According to PBEsol, Ir4ZnB3 (Pmmm) (wavelength: 633, thickness: 10) has a chroma C* of 2, a share of sunlight that a flat surface absorbs of 45 %, a transmittance of daylight through a film 10 nm thick of 28 %, a width of the hyperbolic range of photon energy of 0.00 eV, a contrast of the reflectance between polarisations at 633 nm of 13 points and a mean absorption of a small sphere in water from 400 to 700 nm of 13.2 μm² per μm³.
At the r2SCAN+rVV10 level, Na₂PtP (Cmcm, no. 63) shows a theoretical band gap of 0.0 eV.
According to PBE, cubic perovskite SrNbO3 (Pm-3m) (wavelength: 633, thickness: 10) has a least plasma energy over polarisations of 4.71 eV, a width of the clear window above the lowest plasmon of 0.52 eV, a reflectance at 633 nm of 71 %, a plasmonic quality −ε1/ε2 at 633 nm of 2.83, a lightness L* of 44 and a redness a* of 69.
According to r2SCAN, Ca₂La₃N₃H₄ (R3̄m, no. 166) has a formation energy of -1.0 eV/atom.
According to r2SCAN, KNi2Te2 (I4/mmm) has a density of 5.69 g/cm³, an energy above competing phases of 25 meV/atom, a cohesive energy of 3.40 eV/atom and a states at Fermi level of 0.34 per eV per atom.
At the scattering in proportion to the density of states in r2SCAN level, BeP2N4 (I-4) (temperature: 300, doping: 19) shows a Seebeck coefficient with 10¹⁹ electrons per cm³ at 300 K, with scattering in proportion to the density of states of -153 μV/K and a Seebeck coefficient with 10¹⁹ holes per cm³ at 300 K, with scattering in proportion to the density of states of 523 μV/K.
At the r2SCAN+rVV10 level, KMn₂SbSe (C2/m, no. 12) shows a volume of 26 Å³/atom.
At the PBEsol level, beta-MoGe2 (I4/mmm) shows a formation energy of -0.2 eV/atom.
According to r2SCAN, MoAl3 (Immm) (no spin) has a density of 4.93 g/cm³, a cohesive energy of 4.39 eV/atom and a states at Fermi level of 0.822 per eV per atom.
At the r2SCAN level, Ca₂MnZnSb₂F₂ (R3m, no. 160) shows a net magnetic moment of 0.0 μB/atom.
At the r2SCAN level, ordered In₀.₅Ga₂.₅BO₆ (Pmn2₁, no. 31) shows a volume of 10 Å³/atom.
At the r2SCAN+rVV10 level, Cs₄CdP₂ (R3̄m, no. 166) shows a density of 3.79 g/cm³, an energy above competing phases of -62 meV/atom and a cohesive energy of 2.12 eV/atom.
According to HSE06, magnesium orthotellurate (R3, no. 146) has a theoretical least direct gap of 5.15 eV.
According to r2SCAN with independent particles and HSE06's gap, ScAcO₃ (R3̄c, no. 167) has a Abbe number of 44.2.
Measurements on MgSe (Fm-3m) find a formation enthalpy of -272.3 kJ/mol, or -1.411 eV/atom (rocksalt, 298 K). At the PBEsol level, B1 magnesium selenide shows a formation energy of -1.3 eV/atom.
At the rev-vdW-DF2 level, IrTe₃ (P3̄1m, no. 162) shows a volume of 28 Å³/atom.